{"formula": "Lu-substituted wurtzite GaN (33.3% cation-site substitution)", "case": "(0001) film at -3% biaxial strain, one quasi-random Ga32Lu16N48 cell, uniform polarization reversal through the layered hexagonal structure", "xc": "r2SCAN+rVV10", "mean travel of the anions relative to the cations [Å]": 1.361, "effective charge of an anion over its travel [e]": -2.89}
{"formula": "polar orthorhombic (Pca21) Hf0.5Zr0.5O2 with La on 3.12% of the cation sites and H on 1.56% of the anion sites", "case": "stress-free, one quasi-random Zr16Hf15LaO63H cell, uniform polarization reversal with oxygen crossing the cation planes, through Pbcm", "xc": "r2SCAN+rVV10", "mean travel of the anions relative to the cations [Å]": 0.703, "effective charge of an anion over its travel [e]": -2.00}
{"formula": "La- and H-doped o-ZrO₂ (Pca2₁), La on 3.12% of cation sites and H on 1.56% of anion sites", "case": "stress-free, one quasi-random Zr31LaO63H cell, uniform polarization reversal with the polar and spacer layers swapping roles", "xc": "r2SCAN+rVV10", "mean travel of the anions relative to the cations [Å]": 0.566, "effective charge of an anion over its travel [e]": -1.95}
{"formula": "polar orthorhombic (Pca21) ZrO2 with Er on 6.25% of the cation sites and compensating vacancies on 1.56% of the O sites", "case": "(001) film at 0% biaxial strain, one quasi-random Zr30Er2O63 cell, uniform polarization reversal with oxygen crossing the cation planes, through Pbcm", "xc": "r2SCAN+rVV10", "mean travel of the anions relative to the cations [Å]": 0.717, "effective charge of an anion over its travel [e]": -2.01}
{"formula": "Pca2₁ HfO₂ with 6.25% Sn on the cation sites", "case": "(001) film at -2% biaxial strain, one quasi-random Hf30Sn2O64 cell, uniform polarization reversal with oxygen crossing the cation planes, through Pbcm", "xc": "r2SCAN+rVV10", "mean travel of the anions relative to the cations [Å]": 0.684, "effective charge of an anion over its travel [e]": -1.99}
{"formula": "Pca2₁ HfO₂ with Si on 3.12% and Ti on 3.12% of the cation sites", "case": "stress-free, one quasi-random Hf30SiTiO64 cell, uniform polarization reversal with the polar and spacer layers swapping roles", "xc": "r2SCAN+rVV10", "mean travel of the anions relative to the cations [Å]": 0.510, "effective charge of an anion over its travel [e]": -1.93}
{"formula": "Sc- and Cl-doped o-ZrO₂ (Pca2₁), Sc on 3.12% of cation sites and Cl on 1.56% of anion sites", "case": "stress-free, one quasi-random Zr31ScO63Cl cell, uniform polarization reversal with the polar and spacer layers swapping roles", "xc": "r2SCAN+rVV10", "mean travel of the anions relative to the cations [Å]": 0.554, "effective charge of an anion over its travel [e]": -1.94}
{"formula": "polar orthorhombic (Pca21) ZrO2 with Al on 6.25% of the cation sites and W on 3.12% of the cation sites", "case": "stress-free, one quasi-random Zr29Al2WO64 cell, uniform polarization reversal through the tetragonal structure", "xc": "r2SCAN+rVV10", "remark": "the tetragonal structure is distorted", "mean travel of the anions relative to the cations [Å]": 0.475, "effective charge of an anion over its travel [e]": -1.95}
{"formula": "Zn and Si co-doped wurtzite AlN (16.7% and 16.7% of cation sites, respectively)", "case": "(0001) film at +3% biaxial strain, one quasi-random Al32Zn8Si8N48 cell, uniform polarization reversal through the layered hexagonal structure", "xc": "r2SCAN+rVV10", "mean travel of the anions relative to the cations [Å]": 1.110, "effective charge of an anion over its travel [e]": -3.05}